- Ti₅Se₄ [No. 87], I at the Se position (I(Se)), 1-in-12 replacement: r²SCAN lattice constant a 9.733 Å, lattice constant c 3.504 Å, mean distance from the doped site to its 6 nearest neighbours 2.790 Å, change in volume per atom 1.287 %
- Sc₈C₅ [No. 12], Zr at the Sc position (Zr(Sc)) (site 2 of 3), 1-in-16 replacement: r²SCAN lattice constant a 11.12 Å, lattice constant b 6.603 Å, lattice constant c 7.950 Å, mean distance from the doped site to its 3 nearest neighbours 2.177 Å, change in volume per atom -0.189 %
- Ru₃LaBa₄O₁₂ [No. 166]: r²SCAN (remark: not the ground state) lattice constant a 5.937 Å, lattice constant c 29.86 Å
- BiSb₂GaSe₆, two-dimensional structure: PBEsol lattice constant a 4.005 Å, lattice constant b 6.797 Å, height between the outermost atoms 7.136 Å
- AuLaS₂ [No. 166]: r²SCAN lattice constant a 4.448 Å, lattice constant c 21.77 Å
- SnHfSe₄ [No. 164], Ga at the Hf position (Ga(Hf)), 1-in-4 replacement: rev-vdW-DF2 lattice constant a 3.811 Å, lattice constant c 12.01 Å, mean distance from the doped site to its 6 nearest neighbours 2.662 Å, change in volume per atom -2.024 %
- Cu₂GeSSe₂ [No. 44]: PBEsol lattice constant a 3.907 Å, lattice constant b 11.51 Å, lattice constant c 5.354 Å, density 5.376 g/cm³, mean distance to the nearest neighbour 2.304 Å, shortest distance between two atoms 2.236 Å
- scheelite-type MoSrO₄, Ce at the Mo position (Ce(Mo)), 1-in-4 replacement: PBEsol lattice constant a 5.485 Å, lattice constant c 11.74 Å, mean distance from the doped site to its 4 nearest neighbours 2.042 Å, change in volume per atom 2.458 %
- GaAu₅Ba₂, thin film exposing the (100) face, approximately 10 Å thick, indexed in the unit cell of the ordered structure: PBEsol lattice constant a 6.496 Å, lattice constant b 9.863 Å, mean distance to the nearest neighbour 2.726 Å, height between the outermost atoms 9.431 Å
- Rh₄MgSr₂As₃ [No. 21], Sn at the As position (Sn(As)) (4-fold site), 1-in-9 replacement: r²SCAN lattice constant a 5.916 Å, lattice constant b 5.905 Å, lattice constant c 10.84 Å, mean distance from the doped site to its 4 nearest neighbours 2.807 Å, change in volume per atom 1.147 %
- AlGa₃NAs₃ [No. 25]: r²SCAN lattice constant a 3.759 Å, lattice constant b 7.686 Å, lattice constant c 5.291 Å, density 5.160 g/cm³, mean distance to the nearest neighbour 2.214 Å, mean distance from N to its 4 nearest neighbours 2.049 Å
- Al₂In₅NP₆ [No. 1], Si at the P position (Si(P)) (site 3 of 6), 1-in-12 replacement: r²SCAN lattice constant a 3.967 Å, lattice constant b 8.980 Å, lattice constant c 9.873 Å, mean distance from the doped site to its 4 nearest neighbours 2.486 Å, change in volume per atom 0.947 %
- Pt₇VGe₂ [No. 139]: r²SCAN lattice constant a 3.949 Å, lattice constant c 20.39 Å
- CuSO₃ [No. 12], Se at the O position (Se(O)) (2-fold site), 1-in-18 replacement: r²SCAN+D3(BJ) lattice constant a 6.641 Å, lattice constant b 6.929 Å, lattice constant c 6.862 Å, mean distance from the doped site to its nearest neighbour 2.225 Å, change in volume per atom 7.403 %
- Y6PtIn2 [P-62m]: r²SCAN lattice constant a 8.674 Å, lattice constant c 3.902 Å
- molybdite (MoO₃), Gd at the Mo position (Gd(Mo)), 25% Gd doping: rVV10 lattice constant a 13.42 Å, lattice constant b 3.809 Å, lattice constant c 4.114 Å, mean distance from the doped site to its 4 nearest neighbours 2.230 Å, change in volume per atom 1.560 %
- NbIr [Pmma], V substituting for Nb (site 2 of 2), 1 in 12: r²SCAN lattice constant a 13.67 Å, lattice constant b 2.850 Å, lattice constant c 4.831 Å, mean distance from the doped site to its 12 nearest neighbours 2.784 Å, change in volume per atom -1.109 %
- SnSb₂Te₄ [No. 166], Tl at the Sn position (Tl(Sn)), 1-in-4 replacement: r²SCAN+rVV10 lattice constant a 4.328 Å, lattice constant c 41.83 Å, mean distance from the doped site to its 6 nearest neighbours 3.198 Å, change in volume per atom -0.822 %
- NiPtY₂C [No. 123], Au at the Ni position (Au(Ni)), 1-in-6 replacement: PBEsol lattice constant a 4.902 Å, lattice constant c 3.644 Å, mean distance from the doped site to its 2 nearest neighbours 1.991 Å, change in volume per atom 1.684 %
- Cu₃PtLa₂ [No. 69], Ag at the Pt position (Ag(Pt)), 1-in-6 replacement: r²SCAN lattice constant a 7.777 Å, lattice constant b 8.701 Å, lattice constant c 15.03 Å, mean distance from the doped site to its 3 nearest neighbours 2.600 Å, change in volume per atom 0.563 %
- LuBiO3 [Pnma]: HSE06 lattice constant a 6.143 Å, lattice constant b 8.288 Å, lattice constant c 5.683 Å, density 9.917 g/cm³, mean distance to the nearest neighbour 2.189 Å, shortest distance between two atoms 2.155 Å
- MoN₂ [No. 187], As at the N position (As(N)), 1-in-36 replacement: r²SCAN lattice constant a 2.926 Å, lattice constant c 3.918 Å, mean distance from the doped site to its nearest neighbour 1.686 Å, change in volume per atom 2.503 %
- Mg2CdZnO4 [Pm]: r²SCAN lattice constant a 5.794 Å, lattice constant b 3.326 Å, lattice constant c 10.69 Å
- PtRhScY [No. 99]: r²SCAN lattice constant a 3.345 Å, lattice constant c 6.726 Å
- Al2PAs [R3]: r²SCAN lattice constant a 9.677 Å, lattice constant c 11.85 Å
- MgSiO₃ post-perovskite [No. 63], Se at the Mg position (Se(Mg)), 8.33% Se doping: HSE06 lattice constant a 2.674 Å, lattice constant b 9.206 Å, lattice constant c 6.786 Å, mean distance from the doped site to its 8 nearest neighbours 2.329 Å, change in volume per atom 3.284 %
- Fe7Co [P4/mmm], Al substituting for Fe (site 1 of 4), 1 in 28: PBEsol lattice constant a 3.962 Å, lattice constant c 5.609 Å, mean distance from the doped site to its 8 nearest neighbours 2.470 Å, change in volume per atom 0.583 %
- CrTi₃ZrC₅ [No. 160]: r²SCAN lattice constant a 3.083 Å, lattice constant c 37.52 Å
- Sn₃ZrSe₈ [No. 10], In at the Sn position (In(Sn)) (site 1 of 2), 1-in-9 replacement: r²SCAN+D3(BJ) lattice constant a 8.924 Å, lattice constant b 3.814 Å, lattice constant c 9.191 Å, mean distance from the doped site to its 6 nearest neighbours 2.751 Å, change in volume per atom -1.132 %
- MgAu14Al [P4/mmm]: r²SCAN lattice constant a 5.830 Å, lattice constant c 8.121 Å
- Ni₂GdO₄ [No. 88]: PBEsol lattice constant a 5.573 Å, lattice constant c 9.515 Å
- Al₂Ni₃PdHf₂ [No. 156]: r²SCAN lattice constant a 4.100 Å, lattice constant c 8.179 Å